monoclinic HfO2 in P2_1/c, #14, substitutional arsenic on the oxygen site, substitutional on Wyckoff letter e (multiplicity 4), CN(Hf) = 3, CN(O) = 1, overall mean neighbour distance 2.19 Å by r²SCAN → Bader charge of the As atom (defect charge +7) 2.83 e
Al7BN8 in Cm, #8, substitutional arsenic on the nitrogen site, chemically ordered alloy, host site 2a with 1 B/3 Al coordination, d_avg = 1.83 Å by r²SCAN (remark: this charge state isn't settled; may be far off, from a poor partition) → Bader charge of the As atom (defect charge +6) 1.33 e, Bader charge of the As atom (defect charge +2) -1.13 e, Bader charge of the As atom (defect charge +1) -1.51 e, Bader charge of the As atom (defect charge 0) -1.96 e, Bader charge of the As atom (defect charge -2) -1.98 e
Zn4SeS3 in P-43m, interstitial As, an ordered alloy by r²SCAN (remark: the guest may have taken a host atom's site) → Bader charge of the As atom (defect charge +3) 0.85 e
clean 2×1-reconstructed diamond(001), neutral As atom on C's site, surface supercell of 1.01 nm² by r2SCAN+rVV10 (remark: a carrier lies partly on the slab's underside; includes a rearrangement of the surface; its electronic state is in doubt; the reference's carrier lies at the surface, so it depends on that one's depth) → Bader charge of the As atom (in the third atomic layer (under a dimer row)) 1.78 e